Computed values

When a surface Al atom (bonded to 4 O and F, and to F of the adsorbate; 3.2 Å below the adsorbate-free surface's top heavy atom) beside reacted F2 (split into 2 × F (on Al)) on a-Al2O3 with F coverage of 7.2 nm⁻² (adsorption density 0.90 nm⁻²) is calculated with HSE06 ΔSCF on r2SCAN+rVV10 geometries (remark: its lab check passed, but had no case like this; one small patch, and a learned potential made the glass; the surface is metastable, as it has a lower form; its calibration, in a metal, may not carry over; other products may be lower), the core-level Al 2p3/2 binding energy (from the vacuum level of the adsorbate-free surface, calibrated to one measured line) is 80.96 eV. We ran harmonic transition-state theory on optB88-vdW//rev-vdW-DF2 on the reaction MoO2I2* → MoOI2* + O* on Mo/Si-terminated tetragonal MoSi2(110) (remark: the same calculation in rev-vdW-DF2 missed its lab check on barriers; it probably has a faster way to split; no saddle, as the path falls straight to the products) and found that its log10 of the forward rate constant in s⁻¹ (200 °C) is 10.4, its log10 of the forward rate constant in s⁻¹ (300 °C) is 10.7, its log10 of the forward rate constant in s⁻¹ (400 °C) is 10.8, its log10 of the backward rate constant in s⁻¹ (300 °C, per site at unit coverages) is 8.1 and its log10 of the reaction probability per collision from the gas (300 °C) is 0.0. We ran r2SCAN+rVV10 on the reaction O-Si(OEt)3* + H2O → O-Si(OH)(OEt)2* + EtOH (co-reactant's ligand exchange; following O-H* + Si(OEt)4 → O-Si(OEt)3* + EtOH; the grafted Si is bonded to two O of the surface) on monoclinic HfO2(-111) with hydroxyl coverages of 2.3 OH/nm² (terminal) and 2.3 OH/nm² (bridging) (1.31 nm² supercell) (remark: not checked against measurements) and found that its adsorption energy before reaction (negative if bound) is -1.39 eV and its reaction energy (from the separated reactants to the separated products, at the best site found) is 0.08 eV. When the reaction Si2H6* + Cl* → SiH3SiH2* + HCl* on Ni/Si-terminated NiSi(111) precovered with 6.9 Cl per nm² (1.16 nm² cell) is calculated with harmonic transition-state theory on RPBE//rev-vdW-DF2 (remark: the surface itself rearranges), the log10 of the backward rate constant in s⁻¹ (300 °C, per site at unit coverages) is 0.6. We ran RPBE ΔSCF on r2SCAN+rVV10 geometries on a surface Ag atom (bonded to H and 9 Ag; 0.1 Å above the adsorbate-free surface's top heavy atom; one of 2 alike) beside the adsorbed product of the step N2H4 → NHNH2* + H* (N2H4 dissociates at a bond to H) on clean Ag(111) (adsorption density 0.87 nm⁻²) (remark: the product may have lower forms) and found that its core-level Ag 3d5/2 binding energy (from the Fermi level, calibrated to one measured line) is 368.26 eV and its core-level Ag 3d5/2 binding-energy shift (relative to the substrate's own line) is -0.05 eV. When an S atom (bonded to 3 Mo at 2.38 to 2.40 Å; 2.2 Å from the defect's centre; 1.6 Å into the monolayer MoS2 from the interface) at an S vacancy with added 2 F (charge 0; 0.8 Å into the monolayer MoS2 from the interface) in a stack of amorphous SiO2 on monolayer MoS2 is calculated with HSE06 ΔSCF on HSE06+D3(BJ) geometries (remark: atoms' shifts narrowly missed their lab check; one small model of the interface), the core-level S 2p binding-energy shift (relative to the same atom without the defect) is 0.07 eV. We ran LAK on r2SCAN geometries on an O atom (bonded to 3 In and 1 Ga; 2.94 Å from the defect) at an O vacancy holding one H (charge -1; as H on metal; the missing O was bonded to 3 In and 1 Ga; nearest metals In at 2.1 Å, In at 2.2 Å, Ga at 2.5 Å, In at 2.7 Å and In at 3.6 Å) in amorphous oxide of In and Ga in the atomic ratio 3:1 (remark: such values missed their lab check; a learned potential made the glass; it may ionize in a larger cell; metals trap two of the electrons, and in HSE06 such forms are almost never as stable as charge +1) and found that its quadrupole coupling C_Q of ¹⁷O is 1.97 MHz. When the gas-phase ligand exchange SnH3(CH3) + BH3 → SnH4 + BH2CH3 is calculated with transition-state theory with Eckart tunneling on ωB97M-V//ωB97X-D3(BJ) (remark: not checked against measurements), the log10 of the reaction probability per collision (100 °C, high-pressure limit) is -9.6, the log10 of the reaction probability per collision (200 °C, high-pressure limit) is -8.4, the log10 of the reaction probability per collision (300 °C, high-pressure limit) is -7.6 and the log10 of the reaction probability per collision (400 °C, high-pressure limit) is -7.1.